First-principles data

- hydrogenation of iPr-amd by H2O to HiPr-amd and OH on copper (111) (all species adsorbed), HiPr-amd: N,N'-diisopropylacetamidine, iPr-amd: N,N'-diisopropylacetamidinate: rev-vdW-DF2 (remark: not checked against measurements) reaction energy (each species adsorbed separately) -0.18 eV
- Ti in P63/mmc, C migration by the interstitial mechanism, at the highest saddle for diffusion in three dimensions, C next to 6 Ti: DFT (r2SCAN) Bader charge of C -2.03 e, Bader volume of C 13.9 Å³
- gas-phase reaction Si(CH3)3(OCH3) + C6H5OH → Si(CH3)3(OC6H5) + CH3OH, second reactant: a molecular model of a phenolic hydroxyl; surface modeled: an oxidised carbon mask, or a resist: PBE0-D3(BJ)//ωB97X-D3(BJ) (remark: not checked against measurements) activation enthalpy at 298 K (from separated reactants, singlet path) 110.3 kJ/mol
- Ti(CH3NCH2)* → Ti* + CH3NCH2* on the Si/Ti-terminated (0001) surface of Ti5Si3: optB88-vdW//rev-vdW-DF2 (remark: the same calculation in rev-vdW-DF2 missed its lab check; its magnetic state may differ from rev-vdW-DF2's) activation barrier from the adsorbed reactant 0.66 eV
- Hf0.5Zr0.5O2 in the antipolar Pbca phase with Si substituting on 6.25% of cation sites and uncompensated V_O on 3.12% of O sites, zero stress, one Hf15Zr15Si2O62 special quasirandom structure (SQS): DFT (PBEsol) (remark: not checked against measurements) calculated band gap (counting any defect levels) 1.35 eV
- baddeleyite-type HfO2, V_O–V_O complex, charge +1, spin 1/2, on the O site with 4 Hf at a mean 2.20 Å and the O site with 3 Hf at a mean 2.08 Å, about C1 symmetry, nucleus: Hf with 7 O at 2.04 to 2.25 Å, 3.39 Å from the atom with the most spin: hybrid DFT (HSE06) (remark: hardly checked against measurements for such a metal; the orbital term is left out, and may be large; the isotropic part lacks core polarization) principal ¹⁷⁷Hf hyperfine value (smallest in size) 10.2 MHz, principal ¹⁷⁷Hf hyperfine value (middle in size) 10.6 MHz, principal ¹⁷⁷Hf hyperfine value (largest in size) 11.3 MHz
- CH2CCHCCH2(ads) on PtSi(011) (b < a < c setting) with outermost Si layer: RPBE//rev-vdW-DF2 (remark: the same calculation in rev-vdW-DF2 missed its lab check) formation energy (against CH4(g) and H2(g)) 6.88 eV
- cubic diamond (C), Hg_C center, spin-polarized, total moment 1 μB at charge state -1 and 0 μB at charge state -2: hybrid DFT (HSE06) (remark: such energies were too low in their lab check) vertical emission energy if radiative (electron capture at charge -1) 1.42 eV, vertical photoionization energy (electron release from charge -2) 1.65 eV, vertical emission energy if radiative (hole capture at charge -2) 3.64 eV, vertical photoionization energy (hole release from charge -1) 3.87 eV
- organosilicate glass (SiCOH) with one methyl group to each Si (modelled as Si22C22O33H66), reaction Si-CH3 + H2O → Si-OH + CH4 of one molecule with one Si-CH3 bond, at the bond with the lowest transition state found: r²SCAN+rVV10 (remark: barely checked against measurements; the glass is a bond-switching model; probably about 0.2 eV too low, to judge by coupled cluster on molecules) activation barrier (from the molecule's lowest state beside the bond) 1.92 eV
- 4H-SiC, P_C–Sc_Si complex, 4H structure, charge state +1, defect slightly distorted from C_3v to Cs: HSE06 at r²SCAN's lattice mean distance from P to 3 Si neighbours (for the defect's P) 2.145 Å
- SiH2F* → SiH2* + F* on the Si-terminated tetragonal MoSi2(112) surface: optB88-vdW//rev-vdW-DF2 (remark: not checked against measurements) reaction energy (each species adsorbed separately) -0.38 eV
- monoclinic (P21/c) ZrO2 with Ga on 3.12% of the cation sites and Nb on 3.12% of the cation sites, stress-free, one quasi-random Zr30GaNbO64 cell: DFT (LDA) (remark: not checked against measurements) energy relative to the polar Pca21 phase -39.5 meV per formula unit